Aluminum at the mercury position in HgAg2SiSe2Te2 (C2, #5) (1/4 substitution) was studied in r2SCAN meta-GGA (remark: doubtful), where its net μ_spin per cell equals 0.452 μB and its maximum spin magnetic moment on a single atom equals 0.072 μB.
A (0001)-oriented surface of Pd3RhAs8 (R-3, #148) (film 6.9 angstroms in thickness) was studied in r2SCAN-L (remark: doubtful: the cells may differ in a second way, such as a distortion that only some of them made, so their differences needn't come from the stated change), where its vacuum work function equals 4.8 eV.
Tellurium at the phosphorus position in CoCrP (Pnma, #62) (1/8 substitution) was studied in GGA-PBEsol, where its substitutional energy equals 3.6 eV.
Within r2SCAN+SOC, a (1 1 0)-oriented surface of RhTlFr2F6 (Fm-3m, #225) (film 6.5 angstroms in thickness) is found to have an E_vac − E_CBM of 2.6 eV.